{"compound": "amorphous form of InGaZnO4", "system": "O atom (bonded to 2 In, 1 Ga and 1 Zn; 3.16 Å from the defect) at an O vacancy (charge +2; the missing O was bonded to 2 In, 1 Ga and 1 Zn; nearest metals Ga at 2.1 Å, In at 2.4 Å, Zn at 2.6 Å, In at 2.8 Å and Zn at 3.2 Å)", "method": "LAK on r²SCAN geometries", "remark": "such values missed their lab check; a learned potential made the glass; includes a lasting rearrangement of the glass", "quadrupole coupling C_Q of ¹⁷O [MHz]": 2.27}
{"compound": "amorphous SiO2 with 4.1 Si-CH3 per nm²", "system": "band of the Si-C stretch of CH3 bonded to Si (mixed with the motion of the slab's own bonds; 4 modes per cell), 1.5 nm² cell", "method": "rev-vdW-DF2", "remark": "one small patch, and a learned potential made the glass", "mean length of the stretching bonds [Å]": 1.852}
{"compound": "bare amorphous HfO2", "system": "reaction aniline → NHPh* + H* (by N-H scission), 1.19 nm² cell", "method": "ωB97M-V//r²SCAN+rVV10", "remark": "not checked against measurements; one patch of a glass that a learned potential made", "reaction energy (from the separated reactants to the adsorbed products, with the surface annealed) [eV]": -2.12}
{"compound": "H-covered Si(001)-2×1 with unrebonded SB steps", "system": "reaction Si3H8(g) + H* → Si2H5* + SiH4(g) (exchange with a surface group; the molecule's Si atom gives one of its own H atoms to the leaving group, and takes the surface's) at a surface Si atom at a step's edge, 4.73 nm² cell", "method": "rev-vdW-DF2//r²SCAN+rVV10", "remark": "not checked against measurements", "activation barrier (from the adsorbed state) [eV]": 1.53, "transition-state energy (relative to the separated reactants) [eV]": 1.13, "reverse barrier (from the adsorbed products) [eV]": 1.52, "overall barrier (largest rise from any state to a later one, desorption included) [eV]": 1.53}
{"compound": "β-ZrF4(100)", "system": "reaction Zr(OCH3)3* + F* + Si(CH3)3(OCH3)(g) → Zr(OCH3)4* + SiF(CH3)3(g) at a top Zr atom (originally bonded to 6 F), 1.54 nm² cell", "method": "rev-vdW-DF2//r²SCAN+rVV10", "remark": "not checked against measurements; a state may be metastable", "reaction energy of the ligand's uptake [eV]": 0.00}
{"compound": "elementary step SiH4* + * → SiH3* + H* on Mo(111)", "method": "harmonic transition-state theory on rev-vdW-DF2", "remark": "this method missed its lab check on barriers; it probably has a faster way to split; no saddle was found on the path", "log10 of the backward rate constant in s⁻¹ (300 °C, per site at unit coverages)": -1.7, "log10 of the reaction probability per collision from the gas (300 °C)": 0.0}
{"compound": "a-Si3N4 with 4.3 NH2/nm² and 4.3 NH/nm²", "system": "bis(ethylcyclopentadienyl)ruthenium adsorbed on a full inhibitor layer of 1,2,4-triazole (bound by triazole + NH2* → C2H2N3* + NH3; 3.4 per nm²), less one molecule per cell,, cell footprint 1.16 nm², gas pressure set to 10 Pa", "method": "transition-state theory on ωB97M-V//r²SCAN+rVV10", "remark": "not checked against measurements; one patch of a glass that a learned potential made; the slab has a lower form; with estimated vibrations", "log10 of the equilibrium fractional coverage by the intact molecule, ignoring reactions (250 °C)": -2.5}
{"compound": "Ta", "space_group": "Im-3m", "system": "free-standing 2.98 nm thick (100) film, 18 atomic layers", "method": "RPBE on rescaled r²SCAN geometries", "density of states at the Fermi level [states/(eV atom)]": 1.13}
{"compound": "CHC(C)C(a) → CHCC(a) + C(a) on the ruthenium (10-15) surface", "method": "rev-vdW-DF2", "C-C distance in the transition state (breaking bond) [Å]": 1.91, "magnitude of the transition state's imaginary frequency (rigid slab) [cm-1]": 518, "net Bader charge on the adsorbate in the transition state [e]": -1.49, "zero-point correction to the forward barrier [eV]": -0.07}
{"compound": "the reaction MoO2(NH2)Br* → MoO2(NH)Br* + H* on Mo/N-terminated β-Mo2N(001)", "method": "rev-vdW-DF2", "remark": "this method puts whole depositions too far uphill; the program warned about an electronic state", "reaction energy (each species adsorbed separately) [eV]": 0.42}
{"compound": "the reaction CH3C(O)O* + O* → CH2C(O)O* + OH* on Ir(211)", "method": "harmonic transition-state theory on rev-vdW-DF2", "remark": "this method missed its lab check on barriers", "log10 of the forward rate constant in s⁻¹ (200 °C, per site at unit coverages)": -9.4, "log10 of the forward rate constant in s⁻¹ (300 °C, per site at unit coverages)": -5.7, "log10 of the forward rate constant in s⁻¹ (400 °C, per site at unit coverages)": -3.2, "log10 of the backward rate constant in s⁻¹ (300 °C, per site at unit coverages)": 0.5}
{"compound": "a Ge dangling bond (backed by two Ge and one O) with added OH near the interface of SiO2 on Ge(001)", "system": "0.6 Å into the Ge from interface 1", "method": "HSE06", "remark": "one site in one model; the site was built around H, so may be tight; a lower structure may be missing; not checked against measurements", "binding energy (positive if bound) relative to a free OH radical (charge 0 before and after) [eV]": 3.89, "binding energy (positive if bound) relative to a free OH radical (Fermi level at the VBM of Ge) [eV]": 3.75, "binding energy (positive if bound) relative to a free OH radical (Fermi level at mid-gap of Ge) [eV]": 3.59, "binding energy (positive if bound) relative to a free OH radical (Fermi level at the CBM of Ge) [eV]": 3.25}
{"compound": "amorphous Al2O3 with 7.2 OH per nm²", "system": "reaction Hf(NO3)4 → Hf(NO3)3* + NO3*, 1.11 nm² cell", "method": "r²SCAN+rVV10", "remark": "this method missed its lab check on barriers; a lower path may exist; includes a surface proton's move; one patch of a glass that a learned potential made; other bonds change too; the slab has a lower form", "activation barrier (from the adsorbed state) [eV]": 1.80}
{"compound": "second transition state in the aqueous oxidation of the Si-Si bond of Si(OH)3-SiH3 (a cluster model of silicon) by peracetic acid", "system": "3 further explicit waters, etchant at 1 mol/L, multistep oxidation; at this point: Si-O forms, Si-Si breaks and O-O breaks", "method": "ωB97M-V/SMD//B3LYP-D4", "Si-Si Wiberg bond order (bond to the leaving group)": 0.72, "intrinsic atomic orbital charge on the central Si [e]": 1.57, "intrinsic atomic orbital charge on the leaving Si [e]": 0.31}
{"compound": "Ruddlesden-Popper-type Sr4Ti3O10", "system": "(001) film at 0% biaxial strain, space group Cmce, the ideal Ruddlesden-Popper cell's axes a ≤ b", "method": "PBEsol on r²SCAN+rVV10 geometries", "remark": "not checked against measurements; its symmetry isn't settled", "mean Born effective charge of Sr along a [e]": 2.47, "mean Born effective charge of Sr along b [e]": 2.47, "mean Born effective charge of Sr along c [e]": 2.67, "mean Born effective charge of Ti along a [e]": 7.14, "mean Born effective charge of Ti along b [e]": 7.14, "mean Born effective charge of Ti along c [e]": 6.19}
{"compound": "F⁻ formation from gaseous TaH2F by electron-induced ion-pair dissociation, leaving TaH2⁺", "method": "B2GP-PLYP-D3(BJ)//ωB97X-D3(BJ)", "remark": "not checked against measurements", "thermochemical threshold energy at 0 K [eV]": 10.86}